Simulation summary

Crystal & Space group & System & Theory & Result & experiment \\
\hline
monoclinic Ga1 In5 Sb6 & Cm & - & DFT-PBE & theoretical density 5.377 g/cm^3; mean NN distance 2.797 Å; cell length a 8.038 Å; cell parameter along the b axis 13.93 Å; unit cell dimension c 8.042 Å; conventional unit-cell parameter β 109.4 ° & - \\
trigonal Al1 In1 N3 Sc1 & P3m1 & - & DFT-PBEsol & theoretical density 5.913 g/cm^3; mean NN distance 2.171 Å; cell length a 3.122 Å; unit cell dimension c 7.612 Å; mean In-site bond distance (CN = 6) 2.291 Å & - \\
monoclinic In2 O3 & C2/c & - & DFT-PBEsol & theoretical density 5.248 g/cm^3; mean NN distance 2.087 Å; cell length a 10.08 Å; cell parameter along the b axis 6.581 Å; unit cell dimension c 5.893 Å; conventional unit-cell parameter β 116.0 ° & In2 O3 (cubic, Ia-3): density = 7.18 g/cm³ (298 K) \\
Fe2RhNi & P4/mmm & - & DFT-PBE & theoretical density 9.044 g/cm^3; mean NN distance 2.522 Å; cell length a 3.019 Å; unit cell dimension c 11.01 Å; mean Rh-site bond distance (CN = 14) 2.762 Å & - \\
cubic BaTiO3 & Pm-3m & +1% uniaxial strain along [110] & DFT-r2SCAN & theoretical density 6.043 g/cm^3; mean NN distance 2.163 Å; d_min(Ti–first shell) 1.991 Å; largest Ti–ligand distance in the first coordination shell 2.006 Å; strain averaged over the two transverse directions -0.217 % & unstrained BaTiO3 (cubic, Pm-3m): density = 6.02 g/cm³ \\
fluorite-type SrF2 & - & +2.4% biaxial strain in the (110) plane & DFT-PBEsol & theoretical density 4.232 g/cm^3; mean NN distance 2.497 Å; d_min(F–first shell) 2.497 Å; largest F–ligand distance in the first coordination shell 2.545 Å; lattice strain perpendicular to the (110) planes -2.002 % & unstrained SrF2 (fluorite, Fm-3m): density = 4.24 g/cm³ \\
trigonal Cd5 Mg1 S2 Se4 & P3m1 & - & DFT-PBEsol & theoretical density 5.004 g/cm^3; mean NN distance 2.573 Å; cell length a 4.232 Å; unit cell dimension c 20.67 Å; mean Mg-site bond distance (CN = 4) 2.571 Å & - \\
Al & Fm-3m & - & DFT-r2SCAN & theoretical density 2.825 g/cm^3; mean NN distance 2.820 Å; cell length a 3.988 Å; mean Al-site bond distance (CN = 12) 2.820 Å & density = 2.7 g/cm³ (cubic, 293 K), a = 4.05 Å (face-centered cubic) \\